Simulation summary

[HSE06 with spin–orbit coupling] Al0.1875Ga0.8125N/Al0.875Ga0.125N interface grown on Al0.1875Ga0.8125N(0001) (remark: this method failed a lab check: barrier for holes): E_v(first layer) - E_v(second layer) = 0.389 eV